DFT results

## ZnPt2Si2(110) [C2/m, #12], 8.2 Å slab
optB88-vdW results
calculated band gap: 0.0 eV

## CdO(111) [Pm-3n, #223], 5.4 Å slab
HSE06 results
calculated band gap: 2.4 eV
experiment: bulk CdO (Fm-3m): optical gap = 2.3 eV (direct)

## InPt3 [P63/mmc, #194]
r2SCAN+rVV10 results
calculated band gap: 0.0 eV
experiment: InPt3 (Cu3Au type, Pm-3m): band gap = 0 eV (a metal, no gap)

## Nb2TiSnS8 [Cm, #8], two-dimensional crystal, number of layers: 1
optPBE-vdW results
calculated band gap: 0.0 eV

## Ga2Zn2N2SO [Pm, #6]
HSE06 results
calculated band gap: 1.4 eV

## GeBiTe3 [P21/m, #11]
HSE06 results
calculated band gap: 0.0 eV

## ordered Sn0.75Ge0.25SSe [Pm, #6]
OFR2 results
calculated band gap: 0.6 eV

## GaZn3Ba(100) [I4mm, #107], 9.0 Å slab
HSE12s results
calculated band gap: 0.0 eV